DFT results

Compound  Theory  Remark  Reaction threshold energy from thermochemistry at 0 K [eV]
gas-phase dissociative ionization e⁻ + Mo(CO)5(SMe2) → Mo(CO)5⁺ + Me2S + 2 e⁻  PBE0-D3(BJ)//ωB97X-D3(BJ)  not checked against measurements  9.72